Computed values

decomposition of surface-bound AlHCl to surface-bound AlCl and hydrogen adatom on Rh(111) / RPBE//rev-vdW-DF2 (remark: a bond is so stretched that an adsorbate may be little more than its pieces) / forward activation barrier from the adsorbed reactant 0.03 eV
splitting of SiBr₂CH₃* into CH₃* and SiBr₂* on the Mo₃Si(110) surface with silicon as the outermost layer / RPBE//rev-vdW-DF2 / forward activation barrier from the adsorbed reactant 1.20 eV
SiCl₂I(ads) → SiCl₂(ads) + I(ads) on tetragonal MoSi₂(110) (Mo/Si termination) / RPBE//rev-vdW-DF2 (remark: the top lies below the separated reactants or products) / forward activation barrier from the adsorbed reactant -0.10 eV
decomposition of surface-bound AlH₂F to surface-bound AlH₂ and fluorine adatom on Mo(110) / r2SCAN+rVV10//rev-vdW-DF2 (remark: the same calculation in rev-vdW-DF2 missed its lab check) / forward activation barrier from the adsorbed reactant 1.07 eV / ETS − E(gas-phase reactant) -2.31 eV
reaction Ru(C2H5)Cp(CO)2* → Ru(cyclo[CCHCHCHCH])(C2H5)(CO)2* + H* on Ru(0001) precovered with 1.3 (Cp) per nm², cell cross-section 1.59 nm^2 / RPBE//rev-vdW-DF2 / forward activation barrier from the adsorbed reactant 0.47 eV / ETS − E(gas-phase reactant) 0.26 eV / ΔΔE_TS (covered − clean, each vs. gas phase) 0.12 eV
HCl* dissociation into Cl* and H* on O-covered Ir(111) (5.8 O atoms nm⁻²), cell cross-section 1.03 nm^2 / optB88-vdW//rev-vdW-DF2 (remark: the same calculation in rev-vdW-DF2 missed its lab check on clean surfaces' barriers; an adsorbed state may be short-lived) / forward activation barrier from the adsorbed reactant 0.22 eV
SiHN(C(CH₃)(NCH₃))(CH₃)* → Me-amd* + SiH* on the Si-terminated CoSi₂(111) surface, Me-amd: N,N'-dimethylacetamidinate / optB88-vdW//rev-vdW-DF2 (remark: the same calculation in rev-vdW-DF2 missed its lab check) / forward activation barrier from the adsorbed reactant 1.14 eV
dissociation step *CCHCHCHCCC → *CCHCHCHC + *C2 on the (110) facet of CoAl terminated by both Al and Co / r2SCAN+rVV10//rev-vdW-DF2 (remark: the same calculation in rev-vdW-DF2 missed its lab check; the slab's lower magnetic state isn't used) / forward activation barrier from the adsorbed reactant 0.27 eV
decomposition of surface-bound AlH₃F to surface-bound AlH₂F and hydrogen adatom on W(110) / rev-vdW-DF2 (remark: this method missed its lab check) / forward activation barrier from the adsorbed reactant 0.05 eV